r2SCAN gives cleavage along a (111) plane doped with Ga at Ir sites in Ir in Fm-3m, No. 225 (1 Ga per 4 primitive in-plane unit cells (planar density 3.91 × 10¹⁴ cm⁻²), electrically neutral cell, fracture plane between layers initially 2.22 Å apart) (remark: not checked against measurements) a change in the rigid work of separation per Ga atom (from the pure crystal's) of -0.45 eV, a peak traction (in rigid separation) of 39.3 GPa and a relative change in the peak traction (from the pure crystal's) of -7.4 %.